Simulation summary

r2SCAN+rVV10 predicts that a gain peak (mostly the antisymmetric deformation of CH3 bonded to Si) in the infrared difference spectrum (after less before, reacting groups only, field normal to the surface, 20 cm-1 line width) of the step Si-H* + SiMe3(NMe2) → Si-SiMe3* + HNMe2 on H–Si(110) (one Si–H bond per surface Si) (A_cell = 1.3 nm²) (remark: not checked against measurements; the product may have lower forms) has an infrared intensity gained (per cell, as that of one line of the same height) of 3.7 km/mol.
DFT (LDA) predicts that wurtzite AlN in which Ca replaces 2.08% of the cations and O replaces 2.08% of the anions (zero pressure, single Al47CaN47O SQS realization, uniform (no nucleation or domain walls) switching through the layered hexagonal structure) (remark: the same calculation in r2SCAN+rVV10 missed its lab check; real films switch at far lower fields) has an intrinsic coercive field from the path's steepest slope (forward) of 26.8 MV/cm and an intrinsic coercive field from the path's steepest slope (backward) of 26.8 MV/cm.
LAK with a full core hole on r2SCAN geometries predicts that an O atom (neighbours Zn at 1.88 Å (which has 4 O), Zn at 1.93 Å (4 O), Zn at 2.11 Å (4 O), In at 2.13 Å (3 O); 2.5 Å from the defect) at an O vacancy (charge 0; the missing O was bonded to 2 In and 2 Zn; nearest metals In at 1.9 Å, In at 1.9 Å, Zn at 2.2 Å, Zn at 2.3 Å and Ga at 3.4 Å) in amorphous InGaZnO4 (cooled at 3 K/ps) (1 eV broadening, energy scale calibrated to ZnO's measured peak) (remark: not checked against measurements; a learned potential made the glass) has a peak cross-section of the O K-edge absorption (1st of 4 peaks) of 1.02 Mb, a peak cross-section of the O K-edge absorption (2nd of 4 peaks) of 0.81 Mb, a peak cross-section of the O K-edge absorption (3rd of 4 peaks) of 0.74 Mb and a peak cross-section of the O K-edge absorption (4th of 4 peaks) of 0.49 Mb.
DD-r2SCAN gives B on Si's site next to C on Si's site in β-Si3N4 [P63/m] (net spin 2 μB at charge +1 and 1 μB at charge 0, in a metastable form at charge +1) a transition level above valence band (+1/0) of 0.90 eV and a transition level below conduction band (+1/0) of 6.05 eV.